DFT results

When a surface Hf atom (bonded to 4 O and 3 Cl, and to O of the adsorbate; 1.9 Å below the adsorbate-free surface's top heavy atom) beside intact adsorbed MeOH on chlorinated monoclinic HfO2 (-111), terminal Cl density 2.3 nm⁻², bridging Cl density 6.9 nm⁻² (at a coverage of 0.76/nm²) is calculated with HSE06 ΔSCF on r2SCAN+rVV10 geometries (remark: its lab check passed, but had no case like this; its calibration, in a metal, may not carry over; less sure for a transition metal in a compound), the EB(Hf 4f7/2) (adsorbate-free surface E_vac = 0, calibrated to one experimental line) is 23.51 eV.